Simulation summary

L12 AgPt3 (No. 221), +1.6% [001] uniaxial strain by DFT (LDA) (remark: without LO-TO splitting) → highest Γ-point phonon frequency 217 cm-1
hexagonal barium strontium chloride (Ba2SrCl6) (No. 189) by PET-OMat-S (machine-learned potential) (remark: without LO-TO splitting) → highest Γ-point phonon frequency 217 cm-1
In3GaTe2SeS (Cm), +2.25% shear strain between [001] and [010] by r2SCAN+D3(BJ) (remark: without LO-TO splitting) → highest Γ-point phonon frequency 287 cm-1
tetragonal lanthanum cobalt germanide (LaCo2Ge2) (No. 139) by DFT (PBEsol) (remark: without LO-TO splitting) → highest Γ-point phonon frequency 287 cm-1
triclinic Ga3As3Te4Se2 (No. 2) by DFT (r2SCAN) (remark: without LO-TO splitting) → highest Γ-point phonon frequency 166 cm-1
Mn2CoIn (F-43m), -1% biaxial strain in the (111) plane by CHGNet 0.3.0 (machine-learned potential) (remark: not the ground state; without LO-TO splitting) → highest Γ-point phonon frequency 204 cm-1
trigonal GePb2Te3 (No. 164) by hybrid DFT (HSE06) (remark: without LO-TO splitting) → highest Γ-point phonon frequency 142 cm-1
tetragonal MoPt3Cu2 intermetallic (No. 123) by PET-MAD-S 1.6 (machine-learned potential) (remark: without LO-TO splitting) → highest Γ-point phonon frequency 240 cm-1
NiWS4 (P2/c) by DFT (r2SCAN) (remark: without LO-TO splitting) → highest Γ-point phonon frequency 427 cm-1
trigonal Mo3ReS4Se2Te2 (No. 156) by r2SCAN+D3(BJ) (remark: without LO-TO splitting) → highest Γ-point phonon frequency 446 cm-1
rhombohedral LaPd2Ga intermetallic (No. 166) by optB88-vdW (remark: without LO-TO splitting) → highest Γ-point phonon frequency 195 cm-1
monoclinic Sn7GeAs8Se8 (No. 3), under 4 GPa by rVV10 (remark: without LO-TO splitting) → highest Γ-point phonon frequency 271 cm-1
monoclinic cesium gold copper arsenide (Cs4AuCuAs2) (No. 12), under 2 GPa by DFT (PBEsol) (remark: without LO-TO splitting) → highest Γ-point phonon frequency 279 cm-1
monoclinic Ga4In2AuAgLa2 (No. 5), -0.8% (001) biaxial strain by PET-OMat-S (machine-learned potential) (remark: without LO-TO splitting) → highest Γ-point phonon frequency 223 cm-1
Fe3GaAl2 (P4/mmm) by DFT (r2SCAN) (remark: doubtful: it relaxed to a cell whose proportions differ from the given one's by over 8%; without LO-TO splitting) → highest Γ-point phonon frequency 370 cm-1
tetragonal cesium strontium tin telluride (Cs2SrSnTe4) (No. 121) by HSE12s (remark: without LO-TO splitting) → highest Γ-point phonon frequency 187 cm-1
γ-Nb4N3 (I4/mmm) by DFT (PBEsol) (remark: without LO-TO splitting) → highest Γ-point phonon frequency 619 cm-1
CoPt (Pmma) by hybrid DFT (HSE06) (remark: doubtful: the run may have ended in a false, metastable or unconverged electronic or spin state; without LO-TO splitting) → highest Γ-point phonon frequency 216 cm-1
tetragonal cadmium diarsenide (CdAs2) (No. 98), +0.8% [001] uniaxial strain by DFT (r2SCAN) (remark: without LO-TO splitting) → highest Γ-point phonon frequency 255 cm-1
monoclinic vanadium lead iodide (VPb2I6) (No. 12) by rVV10 (remark: without LO-TO splitting) → highest Γ-point phonon frequency 178 cm-1
tetragonal barium gold oxide (BaAu2O4) (No. 88), +2.4% [001] uniaxial strain by DFT (PBEsol) (remark: without LO-TO splitting) → highest Γ-point phonon frequency 602 cm-1
hexagonal Ti5Ta intermetallic (No. 189) by HISS (remark: without LO-TO splitting) → highest Γ-point phonon frequency 311 cm-1
orthorhombic magnesium mercury zinc telluride (Mg2HgZnTe4) (No. 25), at the lattice parameters of Cd2HgZnTe4 by DFT (r2SCAN) (remark: without LO-TO splitting) → highest Γ-point phonon frequency 255 cm-1
rhombohedral CGeSi8 (No. 160) by DFT (PBEsol) (remark: without LO-TO splitting) → highest Γ-point phonon frequency 723 cm-1